Calculations on a substitutional fluorine impurity (F_O) in amorphous In-Ga-Zn-O of composition In:Ga:Zn = 5:1:3 (½F2 and ½O2 reservoirs, electron chemical potential at the CBM, O site with Ga/Zn/In bonds of 1.79/1.88/2.10 Å in the defect-free cell) with hybrid DFT (HSE06) (remark: a learned potential made the glass; not checked against measurements; one site in one model; in a larger cell the conduction band may take its electrons; includes a lasting rearrangement of the glass) yield an E^f (q = -1) of 0.97 eV. Calculations on an O atom (neighbours Ga at 1.81 Å (which has 4 O), Ga at 1.86 Å (3 O), Zn at 1.98 Å (5 O); 2.92 Å from the defect) at an O vacancy (charge +1; the missing O was bonded to 2 Ga and 2 Zn; nearest metals Ga at 1.8 Å, Zn at 2.1 Å, Ga at 2.4 Å, Zn at 2.5 Å and Ga at 3.4 Å) in amorphous Ga-Zn oxide (Ga:Zn = 2:1) with DFT (r2SCAN) (remark: not checked against measurements; a learned potential made the glass; this form is never the stable one in HSE06) yield a ¹⁷O isotropic hfcc of -51.6 MHz, a principal ¹⁷O hyperfine coupling constant of smallest magnitude of -40.9 MHz, a ¹⁷O hyperfine tensor eigenvalue of second-largest magnitude of -41.4 MHz and an oxygen-17 principal hyperfine parameter A of largest magnitude of -72.5 MHz. With scalar-relativistic r2SCAN, we obtain for a pair of neutral Ag and Cs atoms in vacuum (lowest-lying state found, unrestricted orbitals) a S² expectation value at an internuclear distance of 1.4 Å of 0.00, a S² expectation value at an internuclear distance of 1.5 Å of 0.00, a S² expectation value at an internuclear distance of 1.6 Å of 0.00, a S² expectation value at an internuclear distance of 1.8 Å of 0.00, a S² expectation value at an internuclear distance of 2 Å of 0.00 and a S² expectation value at an internuclear distance of 2.2 Å of 0.00. Calculations on interstitial Ag in anatase TiO2 with r2SCAN with HSE06 band edges (remark: a lower state may be missing; such peaks were too low in GaN) yield a peak photon energy emitted if electron capture by the +3 charge state is radiative of 0.93 eV. With r2SCAN+rVV10//rev-vdW-DF2, we obtain for the surface reaction SiH4_ads → SiH3_ads + H_ads on single-crystal W(110) (remark: the same calculation in rev-vdW-DF2 missed its lab check; it probably has a faster way to split) a barrier height from the adsorbed reactant to the transition state of 0.02 eV and a transition-state level on the energy profile, with the gas-phase reactant as zero of -3.15 eV. Calculations on an O atom (bonded to 1 In and 3 Zn; 2.40 Å from the defect) at interstitial H (charge -1; as a hydroxyl; nearest metals Zn at 2.3 Å, Zn at 2.5 Å, Zn at 2.6 Å, In at 2.9 Å and Zn at 2.9 Å) in amorphous 1:1:2 indium-gallium-zinc oxide with LAK on r2SCAN geometries (remark: such values missed their lab check; a learned potential made the glass; it may ionize in a larger cell; metals trap two of the electrons, and in HSE06 such forms are almost never as stable as charge +1; includes a lasting rearrangement of the glass) yield a ¹⁷O QCC (C_Q) of 1.46 MHz. With ωB97M-V/SMD//B3LYP-D4, we obtain for the first intermediate in the aqueous cleavage of the Ge-Ge bond of Ge(OH)2-Ge on an edge of a ten-atom cage cut from germanium and capped with H, as on a (100) face (a cluster model of germanium) by HF (3 further explicit waters, etchant at 1 mol/L, associative path; at this point: adduct) a Wiberg bond index of the Ge–Ge bond to the leaving group of 0.91, an IAO-derived charge of the germanium center of 0.96 e, an intrinsic atomic orbital (IAO) charge of the departing germanium of 0.01 e and a bond order (Wiberg) of the new Ge–F linkage of 0.33. With ωB97M-V//r2SCAN+rVV10, we obtain for the reaction O-InMe2* + O3 → O-InMe(OOOMe)* (oxidant's insertion; following O-H* + InMe3 → O-InMe2* + CH4; the grafted In is bonded to one O and one OH of the surface) on hydroxylated α-cristobalite SiO2(101) with 4.9 single silanols per nm² (in-plane supercell area 1.63 nm²) (remark: not checked against measurements) a product energy referenced to the separated reactants of -2.84 eV and a ΔE_rxn from the separated reactants to the product, at the most favourable site found of -3.18 eV. With r2SCAN ΔSCF on r2SCAN+rVV10 geometries, we obtain for a C atom (bonded to H and 2 C, and to Rh of the surface; one of 3 alike) of intact adsorbed pyridine on bare Rh(111) surface (surface coverage 1.01 nm⁻²) (remark: its lab check passed, but had no case like this) a C 1s binding energy (referenced to the Fermi level, calibrated to one measured line) of 284.17 eV. With r2SCAN+rVV10, we obtain for polar orthorhombic (Pca21) ZrO2 with Sc on 6.25% of the cation sites and compensating vacancies on 1.56% of the O sites (clamped to the polar phase's (001) plane at -1% biaxial strain, in its own lowest orientation, one quasi-random Zr30Sc2O63 cell) an effective coordination number (ECN) of Sc of 6.3, an average bond length of Sc of 2.131 Å, an effective coordination number (ECN) of Zr of 6.7, an average bond length of Zr of 2.135 Å, an effective coordination number (ECN) of O of 3.4 and an average bond length of O of 2.134 Å. Calculations on Mo substituting for Si at the coincidence interface of tetragonal MoSi2(110) with two sheets of graphene (one antisite defect per 0.71 nm², 4:13 surface-cell match, 13.9° rotation, graphene strains of 2.1% and 1.8%) with r2SCAN+rVV10 (remark: not checked against measurements; an idealized interface, with no sites tried inside the graphene; may not be fully relaxed) yield a free-surface segregation energy of an antisite atom in MoSi2, segregated to the MoSi2 fracture surface (negative if bound) of -3.00 eV. With optB88-vdW//rev-vdW-DF2, we obtain for Al3Ti (0 0 1) [I4/mmm, tetragonal] (outer planes as cut: AlTi/Al2/AlTi/Al2 at depths of 0.0/2.2/4.3/6.5 Å, axes: 3.8 × 3.8 × 8.6 Å) (remark: not checked against measurements) a workfunction of 4.4 eV.